tetragonal (P42/nmc) Hf0.75Zr0.25O2 with Si on 3.12% of the cation sites, stress-free, one quasi-random Hf23Zr8SiO64 cell by r2SCAN+rVV10 (remark: the tetragonal cell is distorted, and is tetragonal only on average; the atoms moved further after the cell was relaxed, which leaves some stress) => Z*(Si), mean 3.85 e, Z*(Hf), mean 5.25 e, Z*(Zr), mean 5.34 e, Z*(O), mean -2.61 e